Computed values

According to transition-state theory on optB88-vdW//r²SCAN+rVV10, the reaction HfCp(NMe2)3 → Hf(C5H5)(NMe2)2* + NMe2* (HfCp(NMe2)3 = (cyclopentadienyl)tris(dimethylamido)hafnium) at a full inhibitor layer of hexanethiol (bound by HexSH → C6H13S* + ½ H2; 6.1 per nm²), less one molecule per cell, on bare W(110) (1.48 nm² cell, gas at 10 Pa) (remark: not checked against measurements; from a constrained structure, not a true saddle; the final products' energy is unknown; the inhibitors move aside, over an unknown barrier; the reference layer relaxed to a lower form; with estimated vibrations) has a log10(net TOF / s⁻¹) at 150 °C, without competing reactions of -110.3, a log10(net TOF / s⁻¹) at 250 °C, without competing reactions of -90.6 and a log10(net TOF / s⁻¹) at 350 °C, without competing reactions of -77.2.

At the transition-state theory on ωB97M-V//r²SCAN+rVV10 level, the reaction C3H9OSi* + H* → C3H10OSi at a full inhibitor layer of hexamethyldisilazane (bound by SiMe3(NHSiMe3) + H* → SiC3H9* + SiC3H11N; 2.8 per nm²) on amorphous SiO2 with 4.1 OH per nm² (1.45 nm² cell) (remark: r2SCAN+rVV10 missed its lab check on layers' densities and losses; a lower path may exist; an unconfirmed saddle; one patch of a glass that a learned potential made; the loss may only thin the layer; the slab has a lower form; with estimated vibrations) shows a log10(net TOF / s⁻¹) at 150 °C, without competing reactions of -5.7, a log10(net TOF / s⁻¹) at 250 °C, without competing reactions of -1.7, a log10(net TOF / s⁻¹) at 350 °C, without competing reactions of 0.8 and a log10(net TOF / s⁻¹) at 450 °C, without competing reactions of 2.6.

According to transition-state theory on optB88-vdW//r²SCAN+rVV10, the reaction C3H9OSi* + H2 → C3H10OSi + H* at a full inhibitor layer of (dimethylamino)trimethylsilane (bound by SiMe3(NMe2) + H* → SiC3H9* + C2H7N; 2.7 per nm²) on amorphous Al2O3 with 7.2×10¹⁴ OH/cm² (10 Pa gas pressure, 1.11 nm² cell) (remark: r2SCAN+rVV10 missed its lab check on layers' densities and losses; one patch of a glass that a learned potential made; the slab has a lower form) has a log10(net TOF / s⁻¹) at 150 °C, without competing reactions of -21.4, a log10(net TOF / s⁻¹) at 250 °C, without competing reactions of -16.8, a log10(net TOF / s⁻¹) at 350 °C, without competing reactions of -13.7 and a log10(net TOF / s⁻¹) at 450 °C, without competing reactions of -11.5.

At the transition-state theory on rev-vdW-DF2//r²SCAN+rVV10 level, the reaction O-H* + HfI4 → O-HfI3* + HI at a full inhibitor layer of (dimethylamino)trimethylsilane (bound by SiMe3(NMe2) + H* → SiC3H9* + C2H7N; 2.5 per nm²) on amorphous HfO2 with 6.7×10¹⁴ OH/cm² (10 Pa gas pressure, 1.19 nm² cell) (remark: not checked against measurements; one patch of a glass that a learned potential made; with estimated vibrations) shows a log10(net TOF / s⁻¹) at 150 °C, without competing reactions of -11.6, a log10(net TOF / s⁻¹) at 250 °C, without competing reactions of -9.8 and a log10(net TOF / s⁻¹) at 350 °C, without competing reactions of -8.6.

According to transition-state theory on r²SCAN+rVV10, the reaction Ru(EtCp)(dmpd) → C14H19Ru* + H* (by C-H scission; Ru(EtCp)(dmpd) = (2,4-dimethylpentadienyl)(ethylcyclopentadienyl)ruthenium) at a full inhibitor layer of aniline (bound by aniline → C6H6N* + ½ H2; 1.9 per nm²) on clean Ru(0001) (10 Pa gas pressure, 1.57 nm² cell) (remark: not checked against measurements; assumes that the H is carried off; with estimated vibrations) has a log10(net TOF / s⁻¹) at 150 °C, without competing reactions of 4.2, a log10(net TOF / s⁻¹) at 250 °C, without competing reactions of 4.1 and a log10(net TOF / s⁻¹) at 350 °C, without competing reactions of 4.1.

At the transition-state theory on optB88-vdW//r²SCAN+rVV10 level, the reaction Si(OH)(OtBu)3 → Si(OH)(OtBu)2* + OtBu* (Si(OH)(OtBu)3 = tris(tert-butoxy)(hydroxy)silane) on clean Mo(110) (10 Pa gas pressure, 1.12 nm² cell) (remark: r2SCAN+rVV10 missed its lab check on sticking probabilities; crowded by its periodic images; the adsorbed molecule has a nearly broken bond; with estimated vibrations) shows a log10(net TOF / s⁻¹) at 150 °C, without competing reactions of 4.2, a log10(net TOF / s⁻¹) at 250 °C, without competing reactions of 4.2, a log10(net TOF / s⁻¹) at 350 °C, without competing reactions of 4.1 and a log10(net TOF / s⁻¹) at 450 °C, without competing reactions of 4.0.

According to transition-state theory on optB88-vdW//r²SCAN+rVV10, the reaction Mo(PhEt)2 → Mo(PhEt)* + PhEt* (Mo(PhEt)2 = bis(ethylbenzene)molybdenum) on clean Pt(111) (10 Pa gas pressure, 1.07 nm² cell) (remark: r2SCAN+rVV10 missed its lab check on sticking probabilities; a by-product's leaving isn't counted; a structure isn't fully relaxed; crowded by its periodic images; from a constrained structure, not a true saddle; its electronic state is in doubt; the adsorbed molecule has a nearly broken bond; with estimated vibrations) has a log10(net TOF / s⁻¹) at 150 °C, without competing reactions of 4.2, a log10(net TOF / s⁻¹) at 250 °C, without competing reactions of 4.1, a log10(net TOF / s⁻¹) at 350 °C, without competing reactions of 4.1 and a log10(net TOF / s⁻¹) at 450 °C, without competing reactions of 4.0.

According to transition-state theory on r²SCAN+rVV10, the reaction [C4H10N]* + Hf(NMe2)4 → NMe2* + [C4H10N]Hf(NMe2)3 (Hf(NMe2)4 = tetrakis(dimethylamido)hafnium) at a full inhibitor layer of butylamine (bound by BuNH2 → C4H10N* + ½ H2; 6.1 per nm²) on clean Cu(111) (10 Pa gas pressure, 1.48 nm² cell) (remark: not checked against measurements; a surface atom is drawn up, over an unknown barrier; an inhibitor lifts off the surface, over an unknown barrier; from a constrained structure, not a true saddle; includes a rearrangement of the surface; the final products' energy is unknown; the top may be a constrained point on the way into the layer; with estimated vibrations) has a log10(net TOF / s⁻¹) at 150 °C, without competing reactions of -41.3, a log10(net TOF / s⁻¹) at 250 °C, without competing reactions of -34.4 and a log10(net TOF / s⁻¹) at 350 °C, without competing reactions of -29.7.

According to transition-state theory on rev-vdW-DF2//r²SCAN+rVV10, the reaction [C2H3O2]* + Ru(EtCp)(dmpd) → dmpd* + [C2H3O2]Ru(EtCp) (Ru(EtCp)(dmpd) = (2,4-dimethylpentadienyl)(ethylcyclopentadienyl)ruthenium) at a full inhibitor layer of acetic acid (bound by AcOH + NH2* → C2H3O2* + NH3; 4.3 per nm²) on a-Si3N4 with 4.3 NH2/nm² and 4.3 NH/nm² (10 Pa gas pressure, 1.16 nm² cell) (remark: not checked against measurements; from a constrained structure, not a true saddle; its edge-sharing tetrahedra may be unusually reactive; one patch of a glass that a learned potential made; the final products' energy is unknown; the slab has a lower form; with estimated vibrations) has a log10(net TOF / s⁻¹) at 150 °C, without competing reactions of -59.3, a log10(net TOF / s⁻¹) at 250 °C, without competing reactions of -48.1 and a log10(net TOF / s⁻¹) at 350 °C, without competing reactions of -40.5.

According to transition-state theory on optB88-vdW//r²SCAN+rVV10, the reaction [CH3O]* + Ru(EtCp)(dmpd) → dmpd* + [CH3O]Ru(EtCp) (Ru(EtCp)(dmpd) = (2,4-dimethylpentadienyl)(ethylcyclopentadienyl)ruthenium) at a full inhibitor layer of trimethoxy(propyl)silane (bound by Si(nPr)(OMe)3 → SiC5H13O2* + CH3O*; 1.7 per nm²) on pristine (100) surface of TiN (10 Pa gas pressure, 1.78 nm² cell) (remark: not checked against measurements; from a constrained structure, not a true saddle; its electronic state is in doubt; the final products' energy is unknown; with estimated vibrations) has a log10(net TOF / s⁻¹) at 150 °C, without competing reactions of -53.5, a log10(net TOF / s⁻¹) at 250 °C, without competing reactions of -43.6 and a log10(net TOF / s⁻¹) at 350 °C, without competing reactions of -36.8.

At the transition-state theory on ωB97M-V//r²SCAN+rVV10 level, the reaction O-H* + Ru(EtCp)2 → O-Ru(EtCp)* + EtCpH (Ru(EtCp)2 = bis(ethylcyclopentadienyl)ruthenium) at a full inhibitor layer of (dimethylamino)trimethylsilane (bound by SiMe3(NMe2) + H* → SiC3H9* + C2H7N; 3.9 per nm²) on amorphous Ta2O5 with 4.7 OH per nm² (1.27 nm² cell, gas at 10 Pa) (remark: not checked against measurements; crowded by its periodic images; from a constrained structure, not a true saddle; one patch of a glass that a learned potential made; the final products' energy is unknown; the slab has a lower form; with estimated vibrations) shows a log10(net TOF / s⁻¹) at 150 °C, without competing reactions of -74.5, a log10(net TOF / s⁻¹) at 250 °C, without competing reactions of -60.7 and a log10(net TOF / s⁻¹) at 350 °C, without competing reactions of -51.3.

At the transition-state theory on optB88-vdW//r²SCAN+rVV10 level, the reaction O-H* + Ru(tmm)(CO)3 → O-Ru(CO)3(tmm·H)* (Ru(tmm)(CO)3 = tricarbonyl(trimethylenemethane)ruthenium) at a full inhibitor layer of (dimethylamino)trimethylsilane (bound by SiMe3(NMe2) + H* → SiC3H9* + C2H7N; 3.4 per nm²), less one molecule per cell, on amorphous InGaZnO4 with 6.9×10¹⁴ OH/cm² (10 Pa gas pressure, 1.16 nm² cell) (remark: not checked against measurements; from a constrained structure, not a true saddle; one patch of a glass that a learned potential made; the product can fall back, so it assumes a further step that takes 1 s; the slab has a lower form; the true top may be higher; with estimated vibrations) shows a log10(net TOF / s⁻¹) at 150 °C, without competing reactions of -27.5, a log10(net TOF / s⁻¹) at 250 °C, without competing reactions of -24.9 and a log10(net TOF / s⁻¹) at 350 °C, without competing reactions of -23.1.

According to transition-state theory on r²SCAN+rVV10, the reaction MoO2Cl2 → MoO2Cl* + Cl* on clean Co(0001) (10 Pa gas pressure, 0.84 nm² cell) (remark: this method missed its lab check on sticking probabilities; an upper limit; no saddle was found) has a log10(net TOF / s⁻¹) at 150 °C, without competing reactions of 4.3, a log10(net TOF / s⁻¹) at 250 °C, without competing reactions of 4.2, a log10(net TOF / s⁻¹) at 350 °C, without competing reactions of 4.2 and a log10(net TOF / s⁻¹) at 450 °C, without competing reactions of 4.1.

At the transition-state theory on rev-vdW-DF2//r²SCAN+rVV10 level, the reaction MoCl5 → MoCl4* + Cl* at a full inhibitor layer of aniline (bound by aniline → C6H6N* + ½ H2; 3.4 per nm²) on bare WC(0001), ending in W (0.88 nm² cell, gas at 10 Pa) (remark: not checked against measurements; each molecule is taken to wait as the bound ion; from a constrained structure, not a true saddle; other bonds change too; the adsorbed precursor is ionized, so this holds only at about one per cell; the top may be a constrained point on the way into the layer; with estimated vibrations) shows a log10(net TOF / s⁻¹) at 250 °C, without competing reactions of 2.6, a log10(net TOF / s⁻¹) at 400 °C, without competing reactions of 3.9 and a log10(net TOF / s⁻¹) at 550 °C, without competing reactions of 3.9.

At the transition-state theory on rev-vdW-DF2//r²SCAN+rVV10 level, the reaction Mo(CO)5* + H2 → Mo(CO)4(H2)* + CO on Si(100)-(2×1), with one H on each dimer atom, carrying the product of Mo(CO)6 → Mo(CO)5* + CO (1.18 nm² cell, gas at 10 Pa) (remark: not checked against measurements; a lower path may exist; the ligand could probably leave far faster unaided) shows a log10(net TOF / s⁻¹) at 150 °C, without competing reactions of -13.4, a log10(net TOF / s⁻¹) at 250 °C, without competing reactions of -9.9, a log10(net TOF / s⁻¹) at 350 °C, without competing reactions of -7.5 and a log10(net TOF / s⁻¹) at 450 °C, without competing reactions of -5.7.

At the transition-state theory on r²SCAN+rVV10 level, the reaction O-H* + HfCpCl3 → O-Hf(C5H5)Cl2* + HCl (HfCpCl3 = trichloro(cyclopentadienyl)hafnium) on amorphous TiO2 with 4.1×10¹⁴ OH/cm² (10 Pa gas pressure, 1.46 nm² cell) (remark: this method missed its lab check on sticking probabilities; one patch of a glass that a learned potential made; with estimated vibrations) shows a log10(net TOF / s⁻¹) at 150 °C, without competing reactions of 4.1, a log10(net TOF / s⁻¹) at 250 °C, without competing reactions of 4.1, a log10(net TOF / s⁻¹) at 350 °C, without competing reactions of 4.1 and a log10(net TOF / s⁻¹) at 450 °C, without competing reactions of 4.0.